DFT results

Q: What does r2SCAN molecular dynamics give for one impact of a neutral 15 eV He atom on bare W(100) slab (incident along the normal, on a line that passes 1.46 Å from W at the top and 1.59 Å from W at the top, slab at 0 K) (remark: not checked against measurements; one trajectory, not a mean)?
A: The kinetic energy of the reflected helium atom is 7.48 eV, the E_out/Ein for reflected He is 49.9 %, the angle of reflection θr of He relative to the normal is 18 deg and the total scattering angle of reflected He with respect to the incident beam direction is 162 deg.

Task: estimate the r2SCAN molecular dynamics result for one impact of a neutral 25 eV He atom on clean m-HfO2(-111) (incident along the normal, aimed at a point 0.1 Å from the highest Hf atom, on a line that passes 1.69 Å from O at the top and 0.10 Å from Hf 0.9 Å below the top, slab at 0 K) (remark: not checked against measurements; one trajectory, not a mean).
Answer: kinetic energy of the reflected helium atom 22.97 eV, E_out/Ein for reflected He 91.9 %, angle of reflection θr of He relative to the normal 11 deg and total scattering angle of reflected He with respect to the incident beam direction 169 deg

Task: estimate the r2SCAN molecular dynamics result for one impact of a neutral 25 eV He atom on H-Si(100)(2×1) with one Si-H bond on each dimer atom (incident along the normal, on a line that passes 1.92 Å from Si 1.2 Å below the top and 0.14 Å from Si 2.5 Å below the top, slab at 0 K) (remark: not checked against measurements; the pseudopotentials make the closest collision's repulsion too low; one trajectory, not a mean).
Answer: kinetic energy of the reflected helium atom 15.49 eV, E_out/Ein for reflected He 62.0 %, angle of reflection θr of He relative to the normal 29 deg and total scattering angle of reflected He with respect to the incident beam direction 151 deg

Task: estimate the r2SCAN molecular dynamics result for one impact of a neutral 25 eV He atom on MoS2 in the monolayer limit (incident along the normal, aimed at a point 0.1 Å from the highest Mo atom, on a line that passes 1.77 Å from S at the top and 1.80 Å from S at the top, slab at 0 K) (remark: not checked against measurements; one trajectory, not a mean).
Answer: kinetic energy of the reflected helium atom 21.33 eV, E_out/Ein for reflected He 85.3 %, angle of reflection θr of He relative to the normal 2 deg and total scattering angle of reflected He with respect to the incident beam direction 178 deg